When the gas-phase reaction RuHCl2 → RuCl + HCl is calculated with r2SCAN-D4//PBE0-D3(BJ) (remark: not checked against measurements; spin-orbit coupling is treated only roughly), the enthalpy of reaction at 298 K is 242.1 kJ/mol.

We ran ωB97M-V//PBE0-D3(BJ) on the gas-phase reaction cyclo[C(CH(CH3)2)CH2CH2CH(CH3)CH2CH] → cyclo[C(CHCH3)CH2CH2CH(CH3)CH2CH] + CH3 and found that its enthalpy of reaction at 298 K is 312.7 kJ/mol.

We ran r2SCAN-D4//PBE0-D3(BJ) on the gas-phase reaction GaH2(NiPr2) → GaH3 + iPrN=CMe2 (remark: not checked against measurements) and found that its enthalpy of reaction at 298 K is 117.5 kJ/mol.

We ran r2SCAN-D4//ωB97X-D3(BJ) on the gas-phase silylation reaction Ir(CH2CHCH2)(CO)3 + SiH4 → Ir(SiH3)(CO)3 + CH3CHCH2 (remark: not checked against measurements) and found that its ΔH_rxn at 298 K is -20.4 kJ/mol.

When the gas-phase reaction Hdmpd → dmpd + H (Hdmpd: 2,4-dimethyl-1,3-pentadiene, dmpd: 2,4-dimethylpentadienyl) is calculated with r2SCAN-D4//PBE0-D3(BJ) (remark: not checked against measurements), the enthalpy of reaction at 298 K is 322.0 kJ/mol.

When the gas-phase reaction Mg(NHMe)2 → MgH(NHMe) + HN=CH2 is calculated with PBE0-D3(BJ) (remark: not checked against measurements), the enthalpy of reaction at 298 K is 157.2 kJ/mol and the reaction entropy change at 298 K, 1 bar is 150 J/(mol K).

We ran CCSD(T)//ωB97X-D3(BJ) on the gas-phase abstraction SiCl4 + H → SiCl3 + HCl and found that its ΔH_rxn at 298 K is 26.5 kJ/mol.

When the gas-phase ligand exchange Rh(acac)(cod) + Al(CH3)3 → Rh(CH3)(cod) + Al(acac)(CH3)2 (acac: acetylacetonate, cod: 1,5-cyclooctadiene) is calculated with PBE0-D3(BJ)//ωB97X-D3(BJ) (remark: not checked against measurements), the ΔH_rxn at 298 K is -56.6 kJ/mol.

We ran r2SCAN-D4//ωB97X-D3(BJ) on the metathesis reaction TaF5 + SiH2Cl2 → TaClF4 + SiH2ClF in the gas phase (remark: not checked against measurements) and found that its ΔH_rxn at 298 K is -13.8 kJ/mol.

We ran ωB97M(2)//PBE0-D3(BJ) on the gas-phase reaction Ru(Me-amd)2(CO)2 → Ru(Me-amd)2(CO) + CO (Me-amd: N,N'-dimethylacetamidinate) (remark: the same calculation in ωB97M-V missed its lab check) and found that its enthalpy of reaction at 298 K is 181.4 kJ/mol.

When the gas-phase reaction SnH3Ph → SnH2 + C6H6 is calculated with PBE0-D3(BJ) (remark: not checked against measurements), the enthalpy of reaction at 298 K is 59.7 kJ/mol and the reaction entropy change at 298 K, 1 bar is 118 J/(mol K).

We ran r2SCAN-D4//ωB97X-D3(BJ) on the gas-phase protolysis SiCl(CH3)3 + CH3OH → SiCl(CH3)2(OCH3) + CH4 and found that its ΔH_rxn at 298 K is -114.4 kJ/mol.

We ran r2SCAN-D4//ωB97X-D3(BJ) on the gas-phase oxidative addition IrCp(CO) + SiH4 → IrH(SiH3)Cp(CO) (remark: the same calculation in ωB97M-V missed its lab check on transition metals' reaction enthalpies; strong spin-orbit coupling is left out) and found that its ΔH_rxn at 298 K is -286.5 kJ/mol.

We ran PBE0-D3(BJ) on the gas-phase reaction SiHF3 → SiF3 + H (remark: not checked against measurements) and found that its enthalpy of reaction at 298 K is 398.0 kJ/mol and its ΔS at 298 K and 1 bar is 120 J/(mol K).

When the gas-phase silylation reaction ScCl3 + Si2H6 → Sc(SiH3)Cl2 + SiH3Cl is calculated with PBE0-D3(BJ)//ωB97X-D3(BJ) (remark: not checked against measurements), the ΔH_rxn at 298 K is 134.0 kJ/mol.

When the homogeneous gas-phase protolytic reaction between HfI4 and CH3OH producing Hf(CH3O)I3 and HI is calculated with ωB97M-V//ωB97X-D3(BJ) (remark: this method missed its lab check on transition metals' reaction enthalpies), the ΔH_rxn at 298 K is -31.3 kJ/mol, the Gibbs free energy of reaction at 100 °C and 1 bar is -32.9 kJ/mol, the Gibbs free energy of reaction at 200 °C and 1 bar is -33.1 kJ/mol, the Gibbs free energy of reaction at 300 °C and 1 bar is -33.4 kJ/mol and the Gibbs free energy of reaction at 400 °C and 1 bar is -33.7 kJ/mol.

We ran CCSD(T)//PBE0-D3(BJ) on the gas-phase reaction Al(N(CH3)2)I2 → Al(N(CH3)2)I + I (remark: not checked against measurements) and found that its enthalpy of reaction at 298 K is 342.7 kJ/mol.

We ran r2SCAN+rVV10//PBE0-D3(BJ) on the gas-phase reaction MoBr4 → MoBr3 + Br (remark: not checked against measurements) and found that its enthalpy of reaction at 298 K is 306.4 kJ/mol.

When the gas-phase reaction Sr(OEt)2 → SrH(OEt) + MeCHO is calculated with r2SCAN-D4//PBE0-D3(BJ) (remark: not checked against measurements), the enthalpy of reaction at 298 K is 226.4 kJ/mol.

When the gas-phase reaction GaMe3 + H2S → GaMe2(SH) + CH4 is calculated with r2SCAN-D4//PBE0-D3(BJ) (remark: not checked against measurements), the enthalpy of reaction at 298 K is -120.7 kJ/mol.

When the gas-phase reaction SiH3(NSi2H6) + NH3 → SiH2(NH2)(NSi2H6) + H2 (NSi2H6: disilylamido) is calculated with ωB97M(2)//PBE0-D3(BJ), the enthalpy of reaction at 298 K is -53.8 kJ/mol.

When the gas-phase reaction SiH2Br2 + H2O → SiHBr2(OH) + H2 is calculated with PBE0-D3(BJ), the enthalpy of reaction at 298 K is -87.6 kJ/mol and the reaction entropy change at 298 K, 1 bar is -24 J/(mol K).

When the gas-phase reaction Al(CH3CH(CH2)CH3)2(EtCp) → Al(EtCp) + CH3CH(CH3)CH2CH2CH(CH3)CH3 is calculated with r2SCAN+rVV10//PBE0-D3(BJ) (remark: not checked against measurements), the enthalpy of reaction at 298 K is 49.3 kJ/mol.

When the gas-phase reaction ZrF3 → ZrF2 + F is calculated with ωB97M(2)//PBE0-D3(BJ) (remark: not checked against measurements; a ground state's spin is unsure), the enthalpy of reaction at 298 K is 671.5 kJ/mol.